Calculated properties

Y2CSe [R3m], at 600 K by DFT (r2SCAN) → phonon frequency below which 50% of the heat is carried 95 cm⁻¹, phonon frequency below which 90% of the heat is carried 167 cm⁻¹
CaBa2SeO6 [Fm-3m], at 300 K by DFT (r2SCAN) → phonon frequency below which 50% of the heat is carried 73 cm⁻¹, phonon frequency below which 90% of the heat is carried 183 cm⁻¹